When solid C14H36N8Si (SMILES CN(C)C(=N[Si](N=C(N(C)C)N(C)C)(N(C)C)N(C)C)N(C)C) (hypothetical molecular crystal built by substitution into the Ge analogue's structure, P21/c, 4 f.u. per primitive cell) is calculated with rev-vdW-DF2, the mean Si-N bond length is 1.731 Å, the shortest intermolecular N-H contact is 2.53 Å, the shortest intermolecular H-H contact is 2.07 Å and the shortest intermolecular C-H contact is 2.65 Å.